Computed values

According to MACE-MPA-0 (machine-learned potential), Ni3AlZn2Ga in C2/m has a formation energy of -0.34 eV/atom.
At the PBEsol level, ZnNaKO2 in C2/c, No. 15 shows a formation energy of -1.38 eV/atom.
According to HSE06, Pd6SnTe2 in P-62m (remark: doubtful: it includes the strain energy of another functional's geometry) has a formation energy of -0.52 eV/atom.
According to PET-OMat-S (machine-learned potential), CoGdB2 in Cc, No. 9 has a formation energy of -0.28 eV/atom.
According to PBEsol, Au2AlGaGe2Se8 in C2 has a formation energy of -0.34 eV/atom.
According to r2SCAN+D3(BJ)-ATM, InTeS2 in R-3m, No. 166 has a formation energy of -0.45 eV/atom.
At the LDA level, Cu4Mg4ScCa in P-1, No. 2 shows a formation energy of -0.05 eV/atom.
According to LDA, Ti3Fe5RuSi2Ge in Cm (remark: doubtful: it includes the strain energy of another functional's geometry) has a formation energy of -0.78 eV/atom.